Simulation summary

Crystal	Symmetry	System	Theory	Remark	Result
La2Be2GeAs	P63mc	(10-13) surface	r2SCAN	-	surface energy 1.2 J/m2
NiMoCl6	R-3, #148	-	r²SCAN+U+rVV10	-	volume 21 Å³/atom
ScGaTe2Se	P21/m, #11	-	r²SCAN+rVV10	-	net magnetic moment 0.0 μB/atom
Hf2GeO2	Cmcm, #63	-	r2SCAN	-	volume 14 Å³/atom
Pb7C2	P21/m, #11	-	r2SCAN	-	formation energy 0.0 eV/atom
Ti5Co2AuC5	Pmma, #51	-	PBEsol	-	bulk modulus 226 GPa
TaV2O6	Pc	-	r²SCAN+U	-	formation energy -2.8 eV/atom
NaBiSn2Te4	P4/mmm, #123	-	r²SCAN+rVV10	-	shear modulus 26 GPa; Young's modulus 66 GPa
La3Nb2Ge2	Cmcm, #63	-	r2SCAN	the magnetic order is undecided	largest atomic moment 0.16 μB; magnetisation 0.01 T; size of the spin polarisation at Fermi level 4 %
MgCr2ZrTe5	C2/m	-	r²SCAN+rVV10	-	formation energy -0.7 eV/atom
RbCeHgO3	C2/m, #12	-	r2SCAN	-	calculated least direct gap 1.67 eV
CoPd5Ge3	P-62m	-	r2SCAN	-	density 10.18 g/cm³; energy above competing phases 40 meV/atom; cohesive energy 4.50 eV/atom; states at Fermi level 0.30 per eV per atom